First-principles data

DFT (r2SCAN) gives Pd_i at the Lomer dislocation in Ge [Fd-3m, #227] (Burgers vector 1/2⟨110⟩, line along ⟨110⟩, glide plane (001), core structure: 5/7 ring, one defect per 16.1 Å of line) (remark: the crystal between the cell's cores is strongly sheared) a shortest interatomic distance to Pd at the core in charge state 0 of 2.46 Å, a net atomic charge of Pd at the dislocation core from Löwdin population analysis, charge state 0 of 0.35 e, a lowest-energy site to core center distance (q = 0) of 2.5 Å and a percentage excess in Voronoi volume, in the pristine core, at its preferred site in charge state 0 of 13.9 %.